First-principles data

When ZrTi2 (No. 191) (+1% biaxial strain in the (0001) plane) is calculated with DFT (PBEsol), the a-axis length is 4.701 angstrom, the unit-cell parameter c is 2.953 angstrom, the mass density is 5.494 g cm⁻³, the average nearest-neighbour interatomic distance is 2.794 angstrom, the min. Ti–1NN distance is 2.714 angstrom and the longest Ti–X distance (X = first-shell neighbor) is 3.090 angstrom. We ran DFT (PBEsol) on Hf5SiN8 (R-3m) (at 10 GPa) and found that its a-axis length is 6.239 angstrom, its unit-cell parameter c is 14.60 angstrom, its mass density is 10.45 g cm⁻³, its average nearest-neighbour interatomic distance is 1.999 angstrom, its min. Hf–1NN distance is 1.958 angstrom and its longest Hf–X distance (X = first-shell neighbor) is 2.142 angstrom.